amorphous form of InGaZnO4, In atom (with a share of the trapped electrons; neighbours O at 2.18, 2.24 and 2.40 Å; nearest metal Ga at 2.77 Å; 2.56 Å from the defect) at an O vacancy holding one H (charge -1; as H on metal; the missing O was bonded to 1 In, 1 Ga and 1 Zn; nearest metals Ga at 1.8 Å, Zn at 2.1 Å, In at 2.6 Å, Zn at 2.7 Å and Zn at 3.3 Å)
functional: LAK ΔSCF on r2SCAN geometries
remark: not checked against measurements; a learned potential made the glass; it may ionize in a larger cell; metals trap two of the electrons, and in HSE06 such forms are almost never as stable as charge +1; includes a lasting rearrangement of the glass; without the cell's charged background, about 0.2 eV higher per unit of positive charge
core-level In 3d binding-energy shift (relative to its element's mean in the defect-free film): -0.20 eV